Computed values

crystal; space group; case; theory; remark; surface energy σ [J/m²]
MgZnO2; R3m; (11-20) surface, 9.7 Å film; PBE; doubtful: it includes the strain energy of another functional's geometry; 1.13
Sr2FeH6; Fm-3m; (111) face, 4.3 Å thick; PBEsol; doubtful; 0.53